a near-interface V_Si in the HfO₂/SiO₂/Si(110) gate stack (4.4 Å into the Si from interface 4, the lower (110) face of Si against SiO2, at a site bonded to 4 Si) was studied in HSE06 hybrid DFT (remark: one site in one model; shallow levels aren't counted; a nearby site is lower; a lower state of another sort isn't counted; a broken-symmetry spin state), where its stable charge state at the Si VBM equals 1 e and its q at E_F = E_CBM of Si equals -2 e.